Simulation summary

- Be2CoMnO4 in I-4: r2SCAN formation enthalpy -2.19 eV atom⁻¹
- CsRbV2H6 in P-6m2: HSE06 magnetic moment per atom 0.00 μ_B/atom
- cubic Laves phase HfW2: PBE shear modulus μ 95 GPa, Young's modulus 249 GPa
- LiScHfO4 in P2/m: HSE06 computed smallest direct band-gap energy Eg,dir 5.94 eV, mass per unit volume 5.65 g/cm3
- Lu3H2Te3F in P-62m: DD-r²SCANH with spin-orbit coupling computed VBM–CBM gap 2.17 eV
- TlSc2AsS2 in P-3m1: rev-vdW-DF2 V/N 22.1 A^3/atom
- Cd6FeO8 in I4/mmm: r²SCAN+U maximum magnetic moment on an individual atom 3.42 μ_B, magnetization 0.23 T, energy gain of the FM state over the most stable alternative spin configuration 2 meV per magnetic atom
- CsLiIr2Se4 in P63/mmc: PBE formation enthalpy -0.56 eV atom⁻¹